Simulation summary

Formula, Space group, Case, Theory, Remark, Result, observed
sanmartinite (ZnWO4), -, +1% (010) biaxial strain, PBEsol, -, E_strain 1.544 meV atom⁻¹; ⟨σ_∥⟩ (tension positive) 2.476 GPa, -
MgHgZn2TeSe3, No. 9, -, r2SCAN, -, atomic volume 26.6 Å3/atom, -
C9H8BrNS, No. 2, at 0.5 GPa, HSE06+BSE, "doubtful: the cells may differ in a second way, such as a distortion that only some of them made, so their differences needn't come from the stated change", ground-state direct-exciton binding energy 2.007 eV; first bright exciton energy E_X 2.347 eV, -
Ca2Al2Se5, No. 164, -, PBEsol+D3(BJ), -, atomic volume 24.5 Å3/atom, -
InN, No. 136, -, PBEsol, -, modulus of rigidity (Hill average) 44.71 GPa; aggregate Young's modulus Y (VRH) 119.9 GPa; stiffness matrix element C11 159.9 GPa; stiffness matrix element C12 95.01 GPa; stiffness matrix element C13 100.6 GPa; stiffness matrix element C33 234.2 GPa, -
Ba2Lu2O5, No. 46, -, r2SCAN, -, enthalpy of formation -3.41 eV/atom, -
Ta7Co, No. 229, -, PET-OMat-S (machine-learned potential), -, lowest ω_opt(Γ) (< 0 if imaginary) 61.08 cm-1, -
KCN5O2, No. 9, -, HSE03, -, calculated band-gap energy 4.05 eV, -
Hf3TiPt6, No. 38, -, r2SCAN, -, lattice parameter along the a axis 4.842 Å; b 4.844 Å; lattice constant c 14.59 Å; theoretical density 17.02 g cm⁻³; avg. NN distance r_NN 2.719 Å; minimum first-shell distance around Ti 2.671 Å, -
Li2AlH5, P4/mmm, -, optB88-vdW, -, direction-averaged hole mass m_h (harmonic mean) 0.867 mₑ, -
Cd4MnPd5, P4/mmm, spins alternating (110) planes, PBEsol, -, atomic volume 16.0 Å3/atom, -
B4N3As, No. 38, -, PBEsol, -, electronic density of states near the Fermi level (within about 0.2 eV) 0.034 states/eV per atom, -
RuPtNiAl, No. 216, -, HSEsol, -, mean Fermi velocity ⟨v_F⟩ 2.174 10⁵ m/s, -
post-perovskite MgGeO3, No. 63, -, PBEsol, -, enthalpy of formation -2.11 eV/atom, MgGeO3 (phase not stated): formation enthalpy = -1208.3 kJ/mol (298 K)
Mg2GeSiO6, No. 9, uniaxially strained by +1.2% along [001], PBEsol, -, atomic volume 10.6 Å3/atom, -
RuInF6, No. 166, -, LDA, not the ground state, net spin moment 0.19 Bohr magnetons per atom, -
Zr4Ti2TaBi, Amm2, -, r²SCAN+SOC, -, electronic density of states near the Fermi level (within about 0.2 eV) 1.122 states/eV per atom, -
InF3, No. 167, -, WC, -, direction-averaged hole mass m_h (harmonic mean) 3.016 mₑ, -
Ga2Al2PSb3, No. 5, at the lattice parameters of Ga2Al2AsSb3, HSEsol, -, calculated band-gap energy 1.29 eV, -
Ru4GaGe3, R3, -, SevenNet-l3i5 (machine-learned potential), -, lowest ω_opt(Γ) (< 0 if imaginary) 85.62 cm-1, -
Sr2GaNbO6, No. 87, -, HSE06+BSE, -, ground-state direct-exciton binding energy 0.855 eV; n at 589 nm including e–h interaction 2.200, -
Ti3MoRu3Co, No. 99, -, HSE06, -, electronic density of states near the Fermi level (within about 0.2 eV) 0.287 states/eV per atom; near-E_F spin polarization 9.32 %; maximum spin magnetic moment on a single atom 1.974 Bohr magnetons, -
Sc6ZrSnO2, No. 8, -, PBEsol, -, enthalpy of formation -1.39 eV/atom, -
KCrS2O8, No. 147, -, PBEsol+U+SOC, -, maximum spin magnetic moment on a single atom 2.930 Bohr magnetons; maximum absolute local orbital moment 0.038 Bohr magnetons, -
InGa3PNSb2, No. 25, at the lattice parameters of InGa3PNAs2, HSE06, -, calculated band-gap energy 0.00 eV, -
ZrPtGe2, P4/nmm, -, MACE-MPA-0 (machine-learned potential), without LO-TO splitting, highest Γ-point phonon frequency 218 cm-1, -
zincblende HgO, -, -, RPA@r²SCAN, doubtful: it includes the strain energy of another functional's geometry, energy relative to the rock-salt phase 27.88 meV atom⁻¹, -
Ti2ZrSe5Te, P3m1, -, rev-vdW-DF2, -, electronic density of states near the Fermi level (within about 0.2 eV) 0.310 states/eV per atom, -
Fe2Ni3Pd4, No. 12, -, optPBE-vdW, -, net spin moment 0.99 Bohr magnetons per atom, -
KGaOS, Pmm2, -, PBEsol, -, enthalpy of formation -1.25 eV/atom, -
Ti2Co3Al, R-3m, -, SevenNet-l3i5 (machine-learned potential), -, stiffness matrix element C44 45.09 GPa; Hill-averaged Poisson ratio 0.356; polycrystalline longitudinal sound velocity 6.463 km s⁻¹; transverse sound velocity v_t of the polycrystalline aggregate 3.057 km s⁻¹; Debye temperature (elastic) 437.1 K, -
PbGe5Se8, No. 12, at the lattice parameters of Sn5PbSe8, HSE06, -, electronic density of states near the Fermi level (within about 0.4 eV) 0.345 states/eV per atom, -